PBEsol with a finer k-mesh on r²SCAN+rVV10 geometries gives a shorted capacitor of polar (Pca21) Hf0.5Zr0.5O2 (001) between TiN(110) electrodes (8 cation planes thick, ordered alloy, rock-salt TiN strained to fit the film, abrupt single-domain model, polarization counted from cubic fluorite) (remark: the same calculation in HSE06 missed its lab check) an EC − EF at the interface that the polarisation points towards of 0.50 eV.
r²SCAN+rVV10 predicts that ZrO2 (Pca2₁) doped with Ce at 12.5% of the cation sublattice ((111) film, -2% biaxial strain, Zr28Ce4O64 SQS cell, homogeneous polarization switching via the tetragonal phase) has a mean anion shift relative to the cation sublattice of 0.557 angstrom and a path-averaged effective charge of an anion of -1.96 e.
r²SCAN+rVV10 predicts that the reaction 1/2 Cl2(g) → Cl(surface) on Cl-adsorbed Ge(100) (θ = 7.8 Cl/nm², clean starting surface: p(2×2), buckled dimers) (cell area 1.28 nm²) (remark: this method missed its lab check on metals; a rebuilt layer, which a real surface needn't reach) has a coverage-averaged reaction energy, 0 → this coverage of -1.98 eV and a mean differential reaction energy over the coverage step from 6.2 per nm² to this coverage of -0.94 eV.
r²SCAN ΔSCF on r²SCAN+rVV10 geometries predicts that a C atom (bonded to H and 2 C; one of 5 alike) of intact adsorbed SiPh(OMe)3 on dried amorphous SiO2, with strained, exposed Si and 1.4 free OH per nm² (coverage 0.69 per nm²) (remark: not checked against measurements; one small patch, and a learned potential made the glass; the surface is metastable, as it has a lower form; at best metastable, as a reacted form is lower) has a core-level C 1s binding-energy shift (relative to C bonded to H and 2 C in gaseous SiPh(OMe)3, a mean over 5 such atoms) of 0.74 eV, an initial-state part of the C 1s shift (relative to C bonded to H and 2 C in gaseous SiPh(OMe)3, a mean over 5 such atoms) of 1.25 eV and a final-state (screening) part of the C 1s shift (relative to C bonded to H and 2 C in gaseous SiPh(OMe)3, a mean over 5 such atoms) of -0.51 eV.
r²SCAN+rVV10 gives polar orthorhombic (Pca21) Hf0.5Zr0.5O2 with Gd on 12.5% of the cation sites and compensating vacancies on 3.12% of the O sites ((001) film at -2% biaxial strain, one quasi-random Hf14Zr14Gd4O62 cell, uniform polarization reversal with oxygen crossing the cation planes, through Pbcm) (remark: not checked against measurements) a polarization reversal barrier of 176.0 meV per formula unit, an energy of the polarization-reversed state with respect to the starting state, for a fixed dopant arrangement of 27.4 meV per formula unit and a spontaneous polarisation along c, taken as half the switched charge of 70.4 μC/cm².
HSE06+rVV10 on r²SCAN+rVV10 geometries predicts that free-standing defect-free H-phase MoS2 monolayer with one Cr adatom, at 2% biaxial tensile strain (adsorption site, 81-atom periodic sheet) (remark: the spin state depends on the k-mesh) has a HOMO level, with the atom-side vacuum level as zero of -4.55 eV and a lowest unoccupied molecular orbital (LUMO) energy with respect to the vacuum on the atom's side of the sheet of -4.21 eV.
HISS gives an S vacancy with added 2 F near the interface of amorphous HfO2 on monolayer MoS2 (1.5 Å into the monolayer MoS2 from interface 1) (remark: one site in one model; the defect moves or rebonds away from this site; includes a wider rearrangement of the stack; involves a charge at which the stack's own anions bond to each other; the same calculation in HSE06 missed its lab check) a defect level (+2/0) above the valence band edge of monolayer MoS2 of 0.29 eV.
harmonic transition-state theory on r²SCAN+rVV10//rev-vdW-DF2 gives hydrogen transfer to the surface (SiH3CH3* → SiH2CH3* + H*) on Si-terminated Mo3Si(110) with an initial Si adatom density of 17.7 nm⁻² (A = 1.35 nm²) (remark: the same calculation in rev-vdW-DF2 missed its lab check on clean surfaces' barriers; the surface itself rearranges; the layer rearranges into a lower form than its reference; the search may have missed a lower arrangement of the layer) a log10 of the backward rate constant in site⁻¹ s⁻¹ at 300 °C and unit coverages of -0.5.
r²SCAN predicts that an O atom (bonded to 4 In; 2.79 Å from the defect) at an O vacancy holding two H (charge +2; as one H on metal and a hydroxyl; the missing O was bonded to 4 In; nearest metals In at 2.0 Å, In at 2.3 Å, In at 2.4 Å, In at 2.9 Å and In at 4.0 Å) in In2O3 with an amorphous structure (remark: such values missed their lab check; a learned potential made the glass) has an electric quadrupole coupling constant C_Q of the O-17 nucleus of 5.15 MHz and a ηQ of 0.40.
harmonic transition-state theory on rev-vdW-DF2 predicts that the CH3CCH2* → CH2CCH2* + H* step on the (001) face of Al/Cu-terminated η2-CuAl, indexed with b < c < a (remark: this method missed its lab check on barriers) has a log10 of the forward rate constant in s⁻¹ at 200 °C of 6.1, a log10 of the forward rate constant in s⁻¹ at 300 °C of 7.2, a log10 of the forward rate constant in s⁻¹ at 400 °C of 8.0 and a log10 of the backward rate constant in site⁻¹ s⁻¹ at 300 °C and unit coverages of 3.8.
r²SCAN gives an B atom occupying an Ta site in amorphous Ni50Ta50 (site average) (remark: a learned potential made the glass) an atoms-in-molecules (AIM) charge on B of -1.14 e, a V_Bader(B) of 11.7 Å3, a B magnetic moment of 0 μ_B and a distance from B to its nearest neighbor of 2.12 angstrom.
BEEF-vdW on rescaled rev-vdW-DF2 geometries gives one Ir atom replacing an Si atom in the topmost plane of the tetragonal MoSi2(110) surface terminated by both Mo and Si (remark: the same calculation in rev-vdW-DF2 missed its lab check on pure metals) a reaction energy ΔE for host + Ir(s) → Ir-substituted host + Si(s) of -0.24 eV and a solute segregation energy (zero at the corresponding site 4.5 Å deep, negative where this site is more stable) of -3.08 eV.
PBEsol on r²SCAN+rVV10 geometries gives (0001)-oriented wurtzite ZnO between short-circuited (110)-oriented IrAl electrodes (8 cation layers thick, CsCl-type IrAl strained to match the film, abrupt interfaces, single domain) (remark: the same calculation in HSE06 missed its lab check; the electrode is strained by up to 6.5%; an electrode reconstructed; a band edge is near the Fermi level in r2SCAN+rVV10, so carriers may spill into the film) a conduction-band offset from the electrode Fermi level (P away from the interface) of -0.72 eV, an EC − EF at the interface that the polarisation points towards of -0.41 eV, a hole SBH at the interface on the tail side of the polarization vector of 1.42 eV and a p-type SBH (polarization into the interface) of 1.12 eV.
HSE predicts that Mn_Zr in monoclinic ZrO2 (charge -2, spin 5/2, about C1 symmetry, nucleus: Mn with 7 O at 2.09 to 2.45 Å, part of the defect and with the most spin) (remark: not checked against measurements) has a ⁵⁵Mn quadrupole coupling constant CQ of 17.4 MHz and a quadrupolar asymmetry parameter ηQ of 0.09.
PBEsol on HSE06 geometries gives Zr_Mg in MgO (No. 225) (charge 0, spin 1, about D4h symmetry, nucleus: O with 6 Mg at 2.10 to 2.11 Å, 3.64 Å from the atom with the most spin, mean of 8 alike) (remark: a mean over unlike nuclei or directions) a Fermi contact hyperfine coupling a_iso of ¹⁷O of -4.29 MHz, an anisotropic part b of the ¹⁷O hyperfine interaction (A∥ = a_iso + 2b) of -0.22 MHz, a nuclear quadrupole coupling constant of ¹⁷O of 0.07 MHz and a Voronoi spin population of the atom of 0.004 electrons.
HSE06 on r²SCAN geometries gives a Ga atom (neighbours O at 1.89, 1.92, 1.92 and 1.98 Å; H at 1.75 Å; nearest metal Ga at 2.98 Å; 1.75 Å from the defect) at interstitial H (charge -1; as H on metal; nearest metals Ga at 1.7 Å, In at 1.8 Å, Zn at 3.0 Å, In at 3.0 Å and Zn at 3.1 Å) in amorphous multicomponent oxide with In, Ga and Zn cations in a mole ratio of 2:1:2 (remark: such values missed their lab check; a learned potential made the glass; usually not the lowest form at this charge; includes a lasting rearrangement of the glass) a C_Q (e²qQ/h) of ⁷¹Ga of 17.3 MHz and a ηQ of 0.19.
optB86b-vdW gives a stack of α-In2Se3-type Ga2Se3 (fourfold side up), α-In2Se3-type Ga2Se3 (fourfold side down) and α-In2Se3-type Ga2Se3 (fourfold side down) (bottom to top) in AcBbA BcCaB CaAbC stacking (stacking order: bottom → top, anions: uppercase) (remark: not checked against measurements; rough, as the gap is nearly or fully closed; sensitive to the choice of valence shells) a per-interface interlayer cohesive energy of 19.65 meV/Å².
r²SCAN gives an N atom (bonded to 1 Al at 1.90 Å and 4 Ti at 1.97 to 2.37 Å; bonded to the added Al; in the electrode's outer plane) at Al on Ti's site (1.0 Å outside the electrode's outer plane) in a stack of TiN(001)/monoclinic ZrO2(010)/TiN(001) capacitor with excess oxygen (5.5 atoms/nm²) (remark: one small model of the interface; atoms move off their sites) a nitrogen net charge from Bader partitioning of the ground-state density of -1.82 e.
r²SCAN ΔSCF on r²SCAN+rVV10 geometries predicts that an O atom (in HO2; bonded to H and O, and to Hf of the surface; donating an H bond to O) of reacted H2O2 (split into HO2 (on Hf) and H (on O)) on bare monoclinic HfO2(001) (coverage 0.95 per nm²) (remark: not checked against measurements; the surface is metastable, as it has a lower form; other products may be lower; less sure, as electrons probably drifted into a level that the hole pulls down) has an O 1s core-level shift (CLS) referenced to the O with H and O as bonded neighbors in isolated gas-phase H2O2 of -1.71 eV and a screening part of the O 1s BE shift vs. the O with H and O neighbors in gaseous H2O2 of -2.90 eV.
DD-PBE0 on HSE06 geometries predicts that Zn on Ga's site next to Zn on Ga's site in wurtzite GaN (P63mc) (charge -1, spin 1/2, about Cs symmetry, nucleus: Ga with 4 N at 1.92 to 1.96 Å, 3.69 Å from the atom with the most spin, mean of 2 alike) has a ⁶⁹Ga nuclear quadrupole coupling eQV_zz/h of -8.76 MHz and a Voronoi spin population of the atom of -0.002 electrons.
r²SCAN gives Al on Si's site next to O on C's site in 4H-SiC (P63mc) (4H polytype, charge +1, on the Si site with 4 C at 1.88 to 1.89 Å and the C site with 4 Si at 1.88 to 1.90 Å, atom: C with 3 Si at 1.84 to 1.87 Å and 1 Al at 1.94 Å, 1.9 Å from the defect) a QTAIM atomic charge of C in the ground state of -2.79 e and a change in C Bader charge relative to the perfect crystal of -0.06 e.
TASK predicts that interstitial H near the interface of amorphous Y2O3 on amorphous SiO2 (3.9 Å into the amorphous SiO2 from interface 1, bonded to 1 O at charge +1, bonded to 1 Si at charge -1) (remark: one site in one model; shallow levels aren't counted; its depth differs with its charge) has a stable charge state at the VBM of amorphous Y2O3 of 1 e and a thermodynamically stable charge state for EF at the a-Y2O3 CBM of -1 e.
r²SCAN gives a near-interface Ge vacancy in SiO2/Si0.5Ge0.5(001) (Si0.5Ge0.5 pseudomorphic to Si) (at a depth of 6.4 Å in the Si0.5Ge0.5 from interface 1, with 2 Ge + 2 Si as nearest neighbors) (remark: one site in one model; a nearby site is lower; a lower state of another sort isn't counted; the same calculation in HSE06 missed its lab check) a thermodynamic charge transition level ε(-1/-2) referenced to the Si0.5Ge0.5 valence band maximum of 0.32 eV.
r²SCAN predicts that a Si vacancy with added 2 H near the interface of HfO2 on Si(001) (3.1 Å into the Si from interface 1, the upper (001) face of Si against HfO2) (remark: one site in one model; includes a wider rearrangement of the stack; its rebonding leaves an atom further out short of a bond; the passivant doesn't stay bonded at the defect; its depth differs with its charge; not checked against measurements) has an E_bind(2 H) referenced to free atoms, positive for binding, q = +2 for both initial and final states of 3.82 eV.